First-principles data

- a single Ta adatom on Al(110): r2SCAN+rVV10 (remark: this method missed its lab check on metal adatoms; one such structure, met by chance) free-atom-referenced adsorption energy once the atom has entered or restructured the surface -7.746 eV
- the reaction Ni(EtCp)2* + H* → Ni(EtCp)* + EtCpH* on Al-terminated NiAl(100), EtCpH: 1-ethylcyclopentadiene: optB88-vdW//rev-vdW-DF2 (remark: this method puts whole depositions too far uphill) energy of reaction with all species adsorbed separately -3.36 eV
- diamond cubic Si, complex of substitutional Sb and substitutional Pt, total magnetic moment 1 μB for q = 0 and 0 μB for q = -1: DFT-r2SCAN (remark: the spin is unsure; the carrier changes its orbital on the way; such barriers missed their lab check, and real ones can be far lower) electron capture barrier E_b (classical, CCD, initial charge state q = 0) 0.04 eV, ΔE_b for e⁻ capture (Marcus), initial charge state 0 0.02 eV, Marcus barrier height for hole trapping at the defect with charge -1 0.62 eV
- monoclinic ZrO2 in P21/c, complex of an interstitial H atom and a substitutional Al impurity at the Zr site, charge -1, spin 1/2, about C1 symmetry, nucleus: Zr with 7 O at 2.03 to 2.31 Å, 3.92 Å from the atom with the most spin: PBEsol on HSE06 geometries (remark: this charge is never the stable one) ∫(ρ↑ − ρ↓) dV over the atom's Voronoi cell 0.039 electrons
- cubic ZnS (F-43m) with Cl on 6.25% of the S sites (1.6×10²¹ cm⁻³), periodic array of neutral dopants, at the undoped r2SCAN lattice, no spin-orbit coupling: DFT-r2SCAN (remark: the same calculation in HSE06 missed its lab check) calculated Δ(E_C − E_V) of the pristine host with the same density n of jellium-compensated electrons -0.031 eV
- V_O close to the interface of SiO2 with unstrained Si0.25Ge0.75(001), 1.4 Å into the amorphous SiO2 from interface 1, total charge 0, reaction: Si-Si + H2 → Si-H + H-Si: DFT-r2SCAN (remark: one path at one site in one model; the reactants have a lower arrangement; not checked against measurements) energy barrier from the initial state to the transition state 2.55 eV
- amorphous In-Zn oxide (In:Zn = 5:1), O atom (bonded to 4 In at 2.13 to 2.40 Å) (the higher in coupling of 2 such), defect-free, quenched sample 5: DFT-r2SCAN (remark: such values missed their lab check; a learned potential made the glass) ¹⁷O C_Q 3.59 MHz, electric-field-gradient (EFG) asymmetry η 0.35
- cubic C in Fd-3m, complex of substitutional Ge and substitutional Be, charge -1, spin 1/2, about C3v symmetry, nucleus: C with 4 C at 1.53 to 1.55 Å, 4.95 Å from the atom with the most spin, mean of 3 alike: DFT-HSE06 ¹³C hyperfine A-tensor eigenvalue closest to zero 15.9 MHz, ¹³C hyperfine tensor eigenvalue with the second-largest absolute value 16.1 MHz, largest-magnitude principal value of the ¹³C hyperfine tensor 21.8 MHz, core spin-polarisation contribution to the ¹³C Fermi contact term -1.53 MHz
- the aqueous equilibrium [Ge(OH)5]⁻ + C4H6O5 ⇌ [Ge(C4H4O5)(OH)3]⁻ + 2 H2O, ligand, in any protonation state: L-malate: ωB97M-V/SMD//B3LYP-D4 with no outer waters (remark: not checked against measurements, and ωB97M-V/SMD's mean absolute error on binding constants is 9.3 log units) log K at 25 °C 11.5, standard Gibbs free energy of reaction at 25 °C -65.7 kJ mol⁻¹
- gas-phase dissociative ionization e⁻ + BMe2(NEt2) → BMe2 + NEt2⁺ (rearranged) + 2 e⁻: CCSD(T)//ωB97X-D3(BJ) (remark: not checked against measurements) E_th (thermochemical, 0 K) 10.45 eV
- NH2 adlayer on Al-terminated D0₂₃ ZrAl3(110), A = 1.47 nm²: r2SCAN+rVV10//rev-vdW-DF2 (remark: not checked against measurements; the surface itself rearranges; lies above a mixture of thinner and denser layers in rev-vdW-DF2) ΔE_f per adsorbate at 8.2 nm^-2 vs. NH3(g) and H2(g), mean -0.89 eV
- Zn_3/β-Si3N4(10-10) with surface NH2 and NH densities of 4.5 and 4.5 nm⁻², respectively, lowest-energy structure lying parallel to the surface: r2SCAN+rVV10 shortest intracluster Zn–Zn distance 2.54 Å, shortest adsorbate–N(surface) distance 2.22 Å, q_B(cluster) -0.01 e, μ_spin(cluster), Hirshfeld 0.0 Bohr magnetons, cluster/support interaction energy with the isolated cluster kept at its adsorbed geometry (positive for attraction) 1.06 eV
- cubic Al1 Mo3 in Pm-3n, substitutional Cr impurity at the Al site: DFT-r2SCAN QTAIM atomic charge q(Cr) 0.34 e, local magnetic moment on Cr 2.42 Bohr magnetons, V_rel 0.2 Å³, shortest Cr-Mo interatomic distance 2.76 Å
- bare Ru(0001), C atom (bonded to H and C, and to 3 Ru of the surface) of intact adsorbed dicobalt hexacarbonyl tert-butylacetylene, coverage 0.63 per nm²: r2SCAN ΔSCF on r2SCAN+rVV10 geometries (remark: its lab check passed, but had no case like this; partly dissociated, with a bond stretched by over 18%) C 1s core-level binding energy relative to E_F (calibrated against one experimental peak) 283.98 eV
- wurtzite ZnO in P63mc, Cu on Zn's site, net spin 2 μB at charge +1 and 1 μB at charge 0: DD-r2SCAN (remark: from an extrapolated curve; such barriers missed their lab check, and real ones can be far lower) electron capture barrier E_b (classical, CCD, initial charge state q = +1) 1.18 eV, ΔE_b for e⁻ capture (Marcus), initial charge state +1 1.34 eV, classical hole-capture energy barrier from the crossing of the configuration-coordinate curves, initial charge 0 0.01 eV, Marcus barrier height for hole trapping at the defect with charge 0 0.02 eV
- Ti diffusion along the Σ7(321)[-111] STGB in fcc Rh: DFT-r2SCAN (remark: this method missed its lab check) energy of the segregated solute minus that at its most stable site in bulk Rh -0.03 eV
- CaTiO3-based perovskite alloy with 2 Sr on the Ca sublattice and 2 Zr on the Ti sublattice per 8 formula units, a single unstressed quasirandom cell of Cc symmetry, pseudocubic lattice parameters a ≤ b ≤ c: DFT-PBEsol (remark: not checked against measurements) lattice constant a 3.862 Å, lattice constant b 3.862 Å, c-axis lattice constant 3.946 Å, unit-cell volume per formula unit (V/Z) 58.85 Å³
- clean Pt(111), reaction NMe2* → MeN=CH2* + H* (ligand's decomposition on a metal; following HNMe2 → NMe2* + H), surface supercell of 1.07 nm²: RPBE//r2SCAN+rVV10 (remark: its electronic state is in doubt) E_a 0.29 eV, backward reaction barrier 0.71 eV
- vacancy-compensated ZrO2:Al (space group Pca21, 6.25 at.% Al on a cation basis, 1.56% of O sites empty, dopants filling neighboring cation planes ⊥ c in turn), zero stress, Zr30Al2O63 supercell, single domain, axis 1 ∥ long axis, axis 3 ∥ P (fluorite reference): DFT (LDA) (remark: not checked against measurements) C44 76 GPa, C55 77 GPa, C66 118 GPa
- In-Ga-Zn oxide (amorphous, 1:3:6 metal atomic ratio), O atom (neighbours Zn at 2.00 Å (which has 4 O), Zn at 2.04 Å (5 O), In at 2.28 Å (5 O), Zn at 2.37 Å (4 O), In at 2.53 Å (5 O); 2.25 Å from the defect) at an O vacancy with one H 2.8 Å away (charge 0; as H on metal; the missing O was bonded to 2 In, 1 Ga and 1 Zn; the metals nearest to the vacant site are In at 1.2 Å, Zn at 1.9 Å, Ga at 2.5 Å, In at 3.2 Å and Zn at 3.4 Å): LAK on r2SCAN geometries (remark: not checked against measurements; a learned potential made the glass; it may ionize in a larger cell; this form is never the stable one in HSE06) isotropic ¹⁷O hyperfine constant a_iso -126 MHz, smallest-magnitude principal value of the ¹⁷O hyperfine tensor -114 MHz, principal ¹⁷O hyperfine coupling constant of intermediate magnitude -114 MHz, ¹⁷O HFC tensor principal value of greatest magnitude -151 MHz
- bare Ta(110) surface, ordered monolayer of the carboxylic acid C5H10O2 (R-COOH → RCOO* + ½ H2, R = butyl): BEEF-vdW on rev-vdW-DF2 geometries (remark: this kind of calculation missed its lab check; at one density or more, a carboxylate has bent over, and binds through its carbon too) SAM packing density with the lowest energy per adsorbate (3.72 vs 4.35 vs 5.21) 3.72 molecules/nm²
- amorphous InGaO_x (In/Ga = 1/5), Ga atom (bonded to 4 O; 3.34 Å from the defect) at an O vacancy (charge 0; the missing O was bonded to 1 In and 2 Ga; nearest metals Ga at 1.3 Å, Ga at 1.4 Å, In at 2.6 Å, Ga at 3.3 Å and In at 3.7 Å): DFT-r2SCAN (remark: such values missed their lab check; a learned potential made the glass) ⁷¹Ga quadrupole coupling constant (C_Q) -17.1 MHz, electric-field-gradient (EFG) asymmetry η 0.35
- amorphous GaZnO_x (Ga/Zn = 1/5), O atom (bonded to 4 Zn at 1.89 to 2.10 Å), quenched structure 4, no defects: HSE06 on r2SCAN geometries (remark: such values missed their lab check; a learned potential made the glass) ¹⁷O C_Q -2.96 MHz
- reaction cyclo[CCCH2CCHCHCHCH]* → CH2CCHCHCHCHCC* on Al/Cu-terminated θ-CuAl2(101): r2SCAN+rVV10//rev-vdW-DF2 (remark: the same calculation in rev-vdW-DF2 missed its lab check) activation energy from the adsorbed reactant 1.19 eV
- Si0.5Ge0.5(100)-(2×1), with one Cl on each dimer atom, F atom (bonded to Si of the surface) of reacted XeF2 (split into Xe (with no bond to the surface), F (on Ge and Si) and F (on Si)), coverage 0.82 per nm²: r2SCAN on r2SCAN+rVV10 geometries (remark: one random arrangement of the alloy; other products may be lower) Bader charge on F in the ground state -0.86 e, Q_Bader of F (final state, incl. core-hole charge) -0.07 e, Bader electrons gained by the adsorbate upon core-hole creation (overestimates the charge transfer) 0.20
- Pd2Al3 in P-3m1, interstitial N, having pushed one Pd off its site: DFT-r2SCAN (remark: not checked against measurements; a lower pair with a displaced host atom isn't counted) defect formation energy relative to the lowest-energy N site at the Pd-rich limit where a native defect becomes spontaneous 0.00 eV, defect formation energy relative to the lowest-energy N site at the Al-rich limit where a native defect becomes spontaneous 0.70 eV, E_f − E_f,min for N sites at mid-range chemical potentials 0.17 eV
- indium- and lanthanum-codoped wurtzite AlN, with 16.7% and 16.7% of cation sites occupied, respectively, fully relaxed, one Al32In8La8N48 SQS, uniform switching through the layered hexagonal (P6_3/mmc) structure: DFT-r2SCAN (remark: not checked against measurements) polarization switching barrier 329.2 meV per formula unit, total energy change on polarization reversal with the dopant configuration frozen -0.1 meV per formula unit, spontaneous polarization P_s (half the switched charge along c) 116.9 μC cm⁻²
- single Re adatom on clean α-Al2O3(0001): transition-state theory on PBEsol with r2SCAN+rVV10's prefactor (remark: the same calculation in r2SCAN+rVV10 missed its lab check on barriers) surface-diffusion hop rate per path, lowest-barrier direction, 25 °C 1.1e+08 s⁻¹, surface-diffusion hop rate per path, lowest-barrier direction, 100 °C 7.6e+08 s⁻¹, surface-diffusion hop rate per path, lowest-barrier direction, 250 °C 6.7e+09 s⁻¹, surface-diffusion hop rate per path, lowest-barrier direction, 400 °C 2.3e+10 s⁻¹
- In-Ga-Zn oxide (amorphous, 1:1:4 metal atomic ratio), Zn atom (bonded to 4 O; 2.59 Å from the defect) at interstitial H (charge +1; as a hydroxyl; nearest metals Zn at 2.4 Å, Zn at 2.4 Å, Zn at 2.4 Å, Zn at 2.6 Å and In at 2.7 Å): HSE06 on r2SCAN geometries (remark: such values missed their lab check; a learned potential made the glass; includes a lasting rearrangement of the glass) C_Q(⁶⁷Zn) 26.5 MHz
- In-Ga-Zn oxide (amorphous, 1:3:2 metal atomic ratio), O atom (bonded to 1 In and 2 Ga; 3.89 Å from the defect) at an O vacancy holding one H (charge -1; as H on metal; the missing O was bonded to 2 Ga and 1 Zn; nearest metals Ga at 1.6 Å, Zn at 1.7 Å, Ga at 1.9 Å, Ga at 2.9 Å and Zn at 3.4 Å): DFT-r2SCAN (remark: not checked against measurements; a learned potential made the glass; it may ionize in a larger cell; metals trap two of the electrons, and in HSE06 such forms are almost never as stable as charge +1; without the cell's charged background, about 0.2 eV higher per unit of positive charge; with the core hole its sign may differ) initial-state O 1s core-level shift (CLS) from the mean O binding energy in the defect-free film 0.03 eV, initial-state oxygen 1s core-electron binding energy minus that of the same atom without the defect -0.04 eV
- O migration along the N-terminated Ir(111)/TiN(111) coincidence interface, periodic interface cell with 16:13 surface cells, 13.9° between the lattices, TiN strain 0.8% × 0.8%: RPBE (remark: the same calculation in r2SCAN missed its lab check; an idealized interface; metastable, as the host can rebuild around the defect; some host atoms leave their sites in the lowest form) energy of the segregated solute minus that at its most stable site in bulk Ir -2.36 eV
- Ta(CH3)3Cl2* + Al* → Ta(CH3)3Cl* + AlCl* at the Al-terminated (110) facet of Al3Ta with 17.2 Al per nm² already preadsorbed, A = 1.4 nm²: r2SCAN+rVV10//rev-vdW-DF2 (remark: the same calculation in rev-vdW-DF2 missed its lab check on clean surfaces' barriers; a lower path, on which other bonds change too, may exist; the clean surface's value is doubtful; it binds differently on the clean surface) transition-state destabilization relative to the clean surface, both energies referenced to the gas (positive = less stable) 0.56 eV